HSE06+SOC run on keatite (silicon(IV) oxide), p-type carriers (remark: The holes are so heavy that they may hop rather than move in bands, which the calculation assumes) finished: Seebeck coefficient S at T = 600 K and doping concentration 1e+18 cm⁻³ = 812 uV/K, Seebeck coefficient S at T = 600 K and doping concentration 1e+19 cm⁻³ = 614 uV/K, Seebeck coefficient S at T = 600 K and doping concentration 1e+20 cm⁻³ = 416 uV/K, Seebeck coefficient S at T = 600 K and doping concentration 1e+21 cm⁻³ = 216 uV/K
DFT (r2SCAN) run on zinc orthosilicate-II finished: highest infrared-active longitudinal optical mode frequency = 991 cm-1
r2SCAN+rVV10 run on Pb2HgO2Cl2 (space group C2/m) finished: highest lattice vibrational frequency = 605 cm-1, highest Γ-point LO phonon wavenumber = 603 cm-1, ⟨ωph⟩ = 177 cm-1, Debye characteristic temperature from the first moment of the phonon spectrum = 339 K, widest phononic band gap = 87 cm-1, E_ZPE = 32.9 meV per atom
r2SCAN+SOC run on rock-salt BaS (space group Fm-3m), electrons finished: Seebeck coefficient S at T = 900 K and doping concentration 1e+18 cm⁻³ = -646 uV/K, Seebeck coefficient S at T = 900 K and doping concentration 1e+19 cm⁻³ = -448 uV/K, Seebeck coefficient S at T = 900 K and doping concentration 1e+20 cm⁻³ = -255 uV/K, Seebeck coefficient S at T = 900 K and doping concentration 1e+21 cm⁻³ = -94 uV/K
r2SCAN+rVV10 run on ZrCl4 (space group P2/c), at 300 K finished: a-axis κph within one 100 nm crystallite = 0.45 W/m·K, single-grain lattice thermal conductivity κl (b axis, 100 nm grain) = 0.46 W/m·K, single-grain lattice thermal conductivity κl (c axis, 100 nm grain) = 0.92 W/m·K
DFT (r2SCAN) run on SrPdIn (space group Pnma) finished: lattice vibrational free energy at 50 K = 17 meV per atom, lattice vibrational free energy at 100 K = 10 meV per atom, lattice vibrational free energy at 200 K = -19 meV per atom, lattice vibrational free energy at 298 K = -60 meV per atom, lattice vibrational free energy at 600 K = -231 meV per atom, lattice vibrational free energy at 1000 K = -518 meV per atom
r2SCAN+U run on CoMn(PO4)2 (space group P21/m) finished: rms displacement u_rms of Co along [100] at T = 298 K = 0.075 Å, u_rms(Co) along b at 298 K = 0.069 Å, r.m.s. amplitude of thermal vibration of Co along the c-axis at T = 298 K = 0.073 Å, rms displacement u_rms of Mn along [100] at T = 298 K = 0.078 Å, u_rms(Mn) along b at 298 K = 0.068 Å, r.m.s. amplitude of thermal vibration of Mn along the c-axis at T = 298 K = 0.073 Å
PBEsol+SOC run on Sc6Te2S (space group C2/m) finished: resistivity temperature coefficient α at room temperature = 0.37 % per K, resistivity ρ at T = 77 K = 11 μΩ-cm, lowest 8 nm nanowire resistivity among the three axes at room temperature = 58 μΩ-cm, current-weighted MFP at room temperature = 3.9 nm, Drude scattering time τ at room temperature = 14 fs, κe (Wiedemann–Franz, 300 K) = 10 W/m·K
r2SCAN+U run on CoTi2O2(PO4)2 (space group P2_1/c) (remark: without LO-TO splitting) finished: maximum zone-center phonon frequency (no LO-TO splitting) = 1144 cm-1
HSE06+SOC run on C12H12Br2CdN2O2 (space group P-1), mobile electrons finished: Seebeck coefficient S at T = 900 K and doping concentration 1e+18 cm⁻³ = -704 uV/K, Seebeck coefficient S at T = 900 K and doping concentration 1e+19 cm⁻³ = -505 uV/K, Seebeck coefficient S at T = 900 K and doping concentration 1e+20 cm⁻³ = -306 uV/K, Seebeck coefficient S at T = 900 K and doping concentration 1e+21 cm⁻³ = -103 uV/K
DFT (r2SCAN) run on CeAgGe (space group P63mc), at 300 K finished: κ_lat = 2.9 W/m·K, κL (isotopically pure) = 3.0 W/m·K, phonon thermal conductivity κph in grains of size 100 nm = 1.9 W/m·K, phononic thermal diffusivity = 1.7 mm²/s, volumetric heat capacity at constant volume = 1.74 MJ/(m³ K), heat-capacity-weighted mean anharmonic linewidth relative to frequency (%) = 1.7
DFT (r2SCAN) run on CaGd2O4 (space group Cmcm) (remark: has imaginary modes; without LO-TO splitting) finished: maximum zone-center phonon frequency (no LO-TO splitting) = 580 cm-1